First-principles data

Formula	System	Method	Remark	Result
polar o-ZrO₂ co-doped on the cation sublattice with Ge (3.12%) and Ce (3.12%)	fully relaxed (zero stress), one Zr₃₀GeCeO₆₄ SQS realization, single ferroelectric domain, Voigt axes 1 ∥ long lattice vector and 3 ∥ P counted from fluorite	DFT (PBEsol)	not checked against measurements	piezoelectric strain constant d33 -2.7 pm/V; piezoelectric strain constant d31 -3.0 pm/V; piezoelectric strain constant d32 -3.1 pm/V; piezoelectric strain constant d15 -3.3 pm/V; piezoelectric strain constant d24 11.2 pm/V; effective piezoelectric coefficient d33,f of a clamped film along c -4.61 pm/V
w-Zn₀.₆₇Mg₀.₃₃O with 8.33% Ga and 4.17% compensating vacancies on the cation sublattice	zero stress, single Zn₂₆Mg₁₆Ga₄O₄₈ SQS, monodomain state	DFT (PBEsol)	the same calculation in r2SCAN+rVV10 missed its lab check	piezoelectric strain constant d33 25.1 pm/V; piezoelectric strain constant d31 -10.1 pm/V; piezoelectric strain constant d15 -11.1 pm/V; effective piezoelectric coefficient d33,f of a clamped film along c 11.93 pm/V
wurtzite AlN alloyed with Ca and Sn at 25% and 25% of the cation sites, respectively	zero stress, single Al₂₄Ca₁₂Sn₁₂N₄₈ SQS, monodomain state	r²SCAN+rVV10	this method missed its lab check	piezoelectric strain constant d33 12.5 pm/V; piezoelectric strain constant d31 -5.4 pm/V; piezoelectric strain constant d15 -5.7 pm/V; effective piezoelectric coefficient d33,f of a clamped film along c 7.48 pm/V
polar orthorhombic (Pca21) HfO2 with Ca on 3.12% of the cation sites, compensating vacancies on 1.56% of the O sites and uncompensated vacancies on 3.12% of the O sites	stress-free, one quasi-random Hf31CaO61 cell, single domain, axis 1 the long one and 3 along the polarization as counted from fluorite	DFT (PBEsol)	not checked against measurements	piezoelectric strain constant d33 -2.7 pm/V; piezoelectric strain constant d31 -1.7 pm/V; piezoelectric strain constant d32 -1.9 pm/V; piezoelectric strain constant d15 -2.2 pm/V; piezoelectric strain constant d24 7.1 pm/V; effective piezoelectric coefficient d33,f of a clamped film along c -3.95 pm/V
ZrO₂ (polar orthorhombic, No. 29) doped with Al on 3.12% of cation sites and Cl on 1.56% of anion sites	fully relaxed (zero stress), one Zr₃₁AlO₆₃Cl SQS realization, single ferroelectric domain, Voigt axes 1 ∥ long lattice vector and 3 ∥ P counted from fluorite	HSE06 hybrid DFT	not checked against measurements	piezoelectric strain constant d33 -2.1 pm/V; piezoelectric strain constant d31 -6.9 pm/V; piezoelectric strain constant d32 -2.5 pm/V; piezoelectric strain constant d15 -6.6 pm/V; piezoelectric strain constant d24 6.3 pm/V; effective piezoelectric coefficient d33,f of a clamped film along c -4.32 pm/V
wurtzite GaN with 4.17% Fe on the cation sublattice	zero stress, single Ga₄₆Fe₂N₄₈ SQS, monodomain state	DFT-LDA	the same calculation in r2SCAN+rVV10 missed its lab check	piezoelectric strain constant d33 2.8 pm/V; piezoelectric strain constant d31 -1.5 pm/V; piezoelectric strain constant d15 -3.3 pm/V; effective piezoelectric coefficient d33,f of a clamped film along c 2.01 pm/V
w-Zn₀.₆₇Mg₀.₃₃O with 8.33% Sc and 4.17% compensating vacancies on the cation sublattice	zero stress, single Zn₂₆Mg₁₆Sc₄O₄₈ SQS, monodomain state	HSE06 hybrid DFT	the same calculation in r2SCAN+rVV10 missed its lab check; uncertain, as one strain is very soft; functionals disagree widely	piezoelectric strain constant d33 30.8 pm/V
polar orthorhombic Hf₀.₇₅Zr₀.₂₅O₂ with Ge substituting for 6.25% of the cations	fully relaxed (zero stress), one Hf₂₃Zr₇Ge₂O₆₄ SQS realization, single ferroelectric domain, Voigt axes 1 ∥ long lattice vector and 3 ∥ P counted from fluorite	DFT (PBEsol)	not checked against measurements; uncertain, as one strain is very soft	piezoelectric strain constant d33 -2.0 pm/V; piezoelectric strain constant d31 -6.9 pm/V; piezoelectric strain constant d32 -1.9 pm/V; piezoelectric strain constant d15 -7.2 pm/V; piezoelectric strain constant d24 9.7 pm/V